Compound; Symmetry; System; Functional; Remark; Result
Sc3SbGa4O12; P2; -; MACE-MPA-0+D3(BJ) (machine-learned potential); -; formation energy -2.6 eV per atom
Pb3Ge5; Amm2; under biaxial strain of +2.25% in the (010) plane; r²SCAN; -; theoretical band gap 0.0 eV
Zr4AuCu; Cmmm; -; HSE06; -; lowest optical phonon at the zone centre (negative if imaginary) 64.19 cm⁻¹
Ca2TaNbO7; Cm; -; r²SCAN; doubtful; mean electron effective mass 2.87 electron masses
SnGe8Pb3; Pmm2; under an applied pressure of 0.5 GPa; HSE06; -; density of states within about 0.4 eV of the Fermi level 0.114 states/eV per atom
HfAgIn; P6_3/mmc; -; MACE-MPA-0 (machine-learned potential); -; "elastic constant C44 53.07 GPa; Poisson's ratio (Hill average) 0.284; longitudinal speed of sound in a polycrystal 3.983 km/s; transverse speed of sound in a polycrystal 2.188 km/s; elastic Debye temperature 265.7 K"
Ca2Al2O5; Fmmm; -; SCAN+rVV10; -; mean electron effective mass 0.47 electron masses
Cu6Al2B; Fm-3m; -; HSEsol+SOC; -; theoretical band gap 0.0 eV
Mn2AlB2 MAB phase; Cmmm; +3% biaxial strain in the (001) plane, other dimensions held; r²SCAN+rVV10; -; net magnetic moment 0.9 μB per atom
FeInF6; R-3; -; r²SCANh; not the ground state; net magnetic moment 0.6 μB per atom
CuAgSe4O10; P-1; -; rVV10; -; volume 15 Å³ per atom
TiRh4; I4/mmm; in the unit cell of CrRh4; LDA; -; theoretical band gap 0.0 eV
NaVOBr3Cl; P1; -; TM; -; theoretical smallest direct gap 0.758 eV
Ag3SbO4; P-43n; +1% uniaxial strain parallel to [110]; r²SCAN; -; "density of states within about 0.4 eV of the Fermi level 0.381 states/eV per atom; energy relative to the unstrained cell 0.092 meV/atom; uniaxial stress, positive in tension 0.234 GPa"
Ir2SbAsTe2; Pm; -; HISS; doubtful; theoretical band gap 0.7 eV
SrCuAgPbSSe3; P1; -; MACE-MPA-0 (machine-learned potential); -; volume 26 Å³ per atom
Zr2TaCN; C2; -; r²SCAN; -; formation energy -1.1 eV per atom
Be2SnSiAs4; I-4; -; PET-OMat-S (machine-learned potential); -; volume 21 Å³ per atom
RuRh2Pt; P4/mmm; -; rev-vdW-DF2; -; "density of states within about 0.2 eV of the Fermi level 1.040 states/eV per atom; mean Fermi velocity 4.880 10⁵ m/s"
CuAl3; P2/c; -; LAK; -; theoretical band gap 0.0 eV
Au2AgAl; P4/mmm; -; PET-MAD-S 1.6 (machine-learned potential); -; bulk modulus 109 GPa
In2B2P3Sb; R3m; -; GGA-PBEsol; -; "elastic constant C33 210.8 GPa; elastic constant C44 36.21 GPa; Poisson's ratio (Hill average) 0.278; Vickers hardness (empirical estimate) 6.503 GPa; longitudinal speed of sound in a polycrystal 5.355 km/s; transverse speed of sound in a polycrystal 2.968 km/s"
InGaBP3; P6_3mc; (0001) biaxial strain, ε_∥ = -3%, ε_⊥ = 0; r²SCAN+rVV10; -; "energy relative to the unstrained cell 23.00 meV/atom; mean in-plane stress, positive in tension -6.941 GPa"
Mg6Cu2AuBi3; Immm; -; HISS; -; volume 22 Å³ per atom
ordered CoS0.5Te0.5; P-4m2; -; r²SCAN; -; formation energy -0.1 eV per atom
MgSiPSb; Cc; -; MACE-MPA-0+D3(BJ) (machine-learned potential); -; volume 24 Å³ per atom
ZnMoO4; P2/c; under biaxial strain of -4.5% in the (100) plane; HSE06; -; lowest optical phonon at the zone centre (negative if imaginary) 99.96 cm⁻¹
MoPt2; I4/mmm; -; GGA-PBEsol; -; formation energy -0.2 eV per atom
Pd6CuAg2Zn3; P-1; -; r²SCAN; -; theoretical band gap 0.0 eV
ordered Ga0.2Al0.8N; Imm2; -; SG4; -; static dielectric constant 9
Ag2GaAlSe4; I-42m; -; r²SCAN+D4+SOC; -; formation energy -0.6 eV per atom
B5P2AsBiSb; P1; -; r²SCAN; -; "density 5.888 g/cm³; mean distance to the nearest neighbour 2.044 Å; lattice constant a 4.907 Å; lattice constant b 5.995 Å; lattice constant c 6.005 Å; mean distance from Sb to its 4 nearest neighbours 2.251 Å"